Simulation summary

DFT (r2SCAN) predicts that the (001) surface of Zn16Ti7SnO32 (C2/m) has a surface formation energy of 1.17 J/m².